First-principles data

| Compound | Space group | Theory | Result |
|---|---|---|---|
| Ni2 Rb2 Se4 U1 | P$\bar{1}$ | r2SCAN+rVV10 | local magnetic moment on Ni 0.95 μ_B; local magnetic moment on U -2.07 μ_B |
| Mo1 Pd3 Pt12 | P4/mmm | r²SCAN | local magnetic moment on Mo -0.30 μ_B |
| Ca2 Cd1 O6 Os1 | R3 | r²SCAN | local magnetic moment on Os 0.90 μ_B |
| Co1 Ni1 O6 Te2 | C2 | r2SCAN+U | local magnetic moment on Ni -1.69 μ_B; local magnetic moment on Co 2.51 μ_B |